With RPBE on r2SCAN geometries, we obtain for Sb on C's site in Mo2C (Pbcn) (remark: not checked against measurements) a heat of solution of antimony (references: bulk Sb, diamond-phase carbon) of 7.14 eV. Calculations on an ordered monolayer of the thiol C11H25NS (R-SH → RS* + ½ H2, R = 11-aminoundecyl) on Ag(111) (clean surface) with BEEF-vdW on rev-vdW-DF2 geometries (remark: this kind of calculation missed its lab check; without the metal adatoms that real thiolates bind) yield a surface coverage that minimizes the energy per molecule (out of 3.97, 4.63 and 5.56) of 4.63 molecules/nm². With HSE06 + transition-state theory with a kT/h prefactor, we obtain for an N dangling bond (backed by two Si) near the interface of Si4O5N2 on Si(001) (3.7 Å into the amorphous Si4O5N2 from interface 2, total charge +1, reaction: N-H → bare N + H on a nearby anion) (remark: one path at one site in one model; the products have a lower arrangement; a carrier stays in the bands, so the reacting atoms have another charge; not checked against measurements) a zero-point-corrected log10 of the reverse reaction rate in s⁻¹ at 125 °C of 9.6 and a zero-point-corrected log10 of the reverse reaction rate in s⁻¹ at 400 °C of 11.2. Calculations on O-deficient orthorhombic Pca2_1 Hf$_{0.5}$Zr$_{0.5}$O$_{2}$ with uncompensated vacancies on 1.56% of the O sites (in-plane lattice fixed to the polar phase's (111) plane at +2% biaxial strain, most stable orientation of this phase, one Hf$_{16}$Zr$_{16}$O$_{63}$ special quasirandom structure) with r2SCAN (remark: not checked against measurements) yield an energy relative to the polar orthorhombic Pca2_1 film of 0.0 meV per formula unit. With CCSD(T) with measured sublimation enthalpies, we obtain for the reaction W(C6H6)2(g) + 6 O2(g) → W(s) + C6H6(g) + 6 CO2(g) + 3 H2(g) a ΔH$_{r}$ at 298 K of -27.38 eV. Calculations on Cd on Ta's site in Ta2C (P-3m1) (rich limits set by the pure elements or spontaneous vacancies, ignoring other compounds) with optB86b-vdW on r2SCAN geometries (remark: not checked against measurements) yield a heat of solution of bulk cadmium at the Ta-rich limit of 3.69 eV and a heat of solution of bulk cadmium at the C-rich limit of 2.69 eV. Calculations on H on O's site in monoclinic ZrO2 (P21/c) (threefold O site, charge -1, no free-carrier scattering, 1e20 defects/cm³) with r2SCAN + T-matrix and Boltzmann transport (remark: this method missed its lab check on dopants that give free carriers; the defect's scattering is probably a little low; the change in the bonds probably reaches beyond the atoms calculated; the host's anharmonic force constants fit less well than usual; sensitive to a small gap between the defect's levels) yield a mean phonon relaxation rate due to defect scattering at 1.5 THz of 2.5 ns⁻¹, a mean phonon relaxation rate due to defect scattering at 2 THz of 8.7 ns⁻¹, a mean phonon relaxation rate due to defect scattering at 3 THz of 67 ns⁻¹, a mean phonon relaxation rate due to defect scattering at 4 THz of 100 ns⁻¹, a mean phonon relaxation rate due to defect scattering at 6 THz of 100 ns⁻¹ and a mean phonon relaxation rate due to defect scattering at 8 THz of 110 ns⁻¹. With ωB97M-V/SMD//B3LYP-D4 with no outer waters, we obtain for the aqueous [Mg(C$_{5}$H$_{7}$O$_{2}$)(OH)(H$_{2}$O)$_{3}$] complex (octahedral, singlet, ligand bound by 2 carbonyl O; ligand, in any protonation state: acetylacetonate) a HOMO energy of -8.549 eV, an ε$_{LUMO}$ (orbital may be diffuse) of 0.608 eV, a ΔE$_{solv}$ (continuum model) of -150.4 kJ/mol and a dipole magnitude of 8.58 D.